Simulation summary

HgBi2 in P-3m1, (10-13) surface by PBEsol => work function Φ 4.1 eV
LaRh3P(110) in P4mm, No. 99 by r²SCAN => work function Φ 3.9 eV
MnCo2Al4 in R-3m, (01-15) surface by r²SCAN => work function Φ 4.5 eV
Nb3Si(150) in I-4, No. 82 by r²SCAN => work function Φ 3.9 eV
rock-salt InAs(210) by r²SCAN => work function Φ 4.6 eV [experiment: InAs (zincblende, F-43m): work function 4.55 eV]
Fe3Ge2(01-12) in R-3m, No. 166 by r²SCAN => work function Φ 4.6 eV
TaNb2B2(211) in P4/mbm, No. 127 by r²SCAN => work function Φ 4.0 eV
HfAu(310) in Pm-3m, No. 221 by PBEsol => work function Φ 4.2 eV